Computed values

formula & space group & case & functional & result \\
\hline
SrCaBi3 & C2/c & - & PBEsol & polycrystalline longitudinal sound velocity 2.855 km/s; shear sound speed (polycrystalline) 1.475 km/s; θ_D from the mean sound velocity 153.4 K \\
K2NiF4-type Ca₂SiO₄ & I4/mmm, no. 139 & - & optB86b-vdW & computed band gap 4.35 eV \\
ZnCdSn₂P₂As₂ & C2, no. 5 & +3% axial strain in the [001] direction & PET-MAD-S 1.6 (machine-learned potential) & mean atomic volume 25.6 Å³ per atom \\
MgCdInBi & Pmmm & -2.4% uniaxial strain along [001] & PBEsol & computed band gap 0.00 eV \\
Cu2HgSnSe3Te & Cm & -1.5% biaxial strain in the (010) plane, other dimensions held & r2SCAN+D3(BJ)-ATM & near-Fermi-level density of states (DOS, window half-width ≈ 0.2 eV) 0.050 states/eV per atom; E(ε) − E(0) 5.103 meV/atom; average in-plane stress (σ_xx + σ_yy)/2 (tensile > 0) -2.182 GPa \\
K2ZnF4 & I4/mmm & - & TASK & computed lowest direct band-gap energy E_dir 8.561 eV \\
Mo2Si & I4/mcm & - & r2SCAN & lattice parameter a 5.933 Å; unit-cell edge length c 4.918 Å; ρ 8.440 g/cm³; mean distance to the closest neighbouring atom 2.521 Å \\
ordered In₂.₅Ga₀.₅S₄ & I-4, no. 82 & -1% axial strain in the [110] direction & LDA & near-Fermi-level density of states (DOS, window half-width ≈ 0.4 eV) 0.256 states/eV per atom \\